With r²SCAN, we obtain for a Ga atom (bonded to 4 O; 2.79 Å from the defect) at an O vacancy holding one H (charge +1; as H on metal; the missing O was bonded to 3 Ga; nearest metals Ga at 1.6 Å, Ga at 2.8 Å, Ga at 2.9 Å, In at 3.1 Å and Ga at 3.5 Å) in amorphous InGaO_x (In/Ga = 1/2) (remark: such values missed their lab check; a learned potential made the glass) a C_Q(⁷¹Ga) of 13.2 MHz and an asymmetry ηQ of the quadrupole coupling tensor of 0.61.

With ωB97M-V//ωB97X-D3(BJ), we obtain for the gas-phase protolysis Cu(dmap)2 + HN(CH3)2 → Cu(N(CH3)2)(dmap) + Hdmap (Hdmap: 1-dimethylamino-2-propanol, dmap: 1-dimethylamino-2-propoxide) (remark: this method missed its lab check on activation energies; the saddle lies below the separated products) an enthalpy barrier at 298 K with respect to the free reactants on the doublet potential energy surface of 40.3 kJ/mol.

With r²SCAN, we obtain for Si3Ge (P-4m2) with Tl on 4.17% of the Si sites (1.5×10²¹ cm⁻³) (ordered alloy, periodic array of neutral dopants, site beside 2 Si and 2 Ge, at the undoped r2SCAN lattice, site symmetry mm2, no spin-orbit coupling) (remark: not checked against measurements; another form is close in energy, and other methods may prefer it; the band is ill-defined at some k-points; the mass is rough, as the band is strongly mixed) a Fermi-surface band velocity as a fraction of the undoped band's, corrected for folding by the dopant superlattice of 0.97.

Calculations on Cd-doped GaAlAs₂ (P-4m2, 3.12% of Ga sites substituted, 3.4×10²⁰ cm⁻³) (ordered alloy, periodic array of neutral dopants, at the undoped r2SCAN lattice, no spin-orbit coupling) with TASK on r²SCAN geometries (remark: the same calculation in HSE06 missed its lab check) yield a c-axis optical mass m*_opt (undoped host, rigid bands, same hole concentration) of 0.460 m0 and a hole optical effective mass perpendicular to c from the rigid bands of the pristine host at equal carrier density of 0.466 m0.